First-principles data

formula; space group; theory; electron density of states mass [m_e]; effective density of conduction states at 300 K [per cm³]; distance to the next conduction band of its spin [eV]; hole mass [m_e]; hole density of states mass [m_e]; effective density of valence states at 300 K [per cm³]
Co1 Mg6 O8 V1; P4/mmm; r2SCAN+U; 12; 1e+21; 0.79; 4.0; 5.5; 3.3e+20